Calculated properties

formula	symmetry	theory	ΔH_f [eV atom⁻¹]	experiment
PSCl	P3m1, trigonal	rVV10	-0.33	-
CuRuHfSc	F4̄3m, cubic	MACE-MPA-0 (machine-learned potential)	-0.45	-
Co₂AgTa	P4/mmm, tetragonal	rSCAN	0.15	-
Cd₄AsPAt₂	I4̄, tetragonal	DFT (r2SCAN)	-0.44	-
Al₂InCu₃	P4/mmm, tetragonal	DFT (r2SCAN)	-0.06	-
InScY₂N₄	I4/mmm, tetragonal	PET-OMAD-S (machine-learned potential)	-1.37	-
Rh₂RuTa	P4/mmm, tetragonal	DFT (PBEsol)	-0.48	-
AgAuZr₆	Pm3̄, cubic	MACE-MPA-0 (machine-learned potential)	-0.19	-
GaB3N3P	R3m	DFT-LDA	-0.72	-
chalcopyrite ZnGeP2	I-42d	hybrid DFT (HSE06)	-0.28	formation enthalpy = -96.7 kJ/mol
CdPbGeO4	Pmc21	r2SCAN+rVV10	-1.09	-
Rh₉MoCr₂	P3̄m1, trigonal	PET-OMat-S (machine-learned potential)	-0.15	-